{"formula": "rhombohedral MgPbSe2(11-20) slab", "sg": "No. 160", "case": "8.0 Å slab", "xc": "HSE06", "theoretical VBM–CBM gap [eV]": 2.35}
{"formula": "rhombohedral MgBi2Te4", "sg": "No. 166", "xc": "GAM", "effective mass of electrons [m₀]": 0.14}
{"formula": "tetragonal NbFe4Pt5(110) slab", "sg": "No. 123", "case": "7.7 Å slab", "xc": "PBEsol", "vacuum work function [eV]": 4.93}
{"formula": "monoclinic Hf4Ni3Au", "sg": "No. 6", "xc": "r2SCAN", "a [Å]": 5.359, "length of lattice vector b [Å]": 4.108, "unit-cell edge length c [Å]": 6.634, "mass density [g/cm^3]": 13.24, "mean NN distance [Å]": 2.657, "mean bond length at the Au site for 9-fold coordination [Å]": 2.770}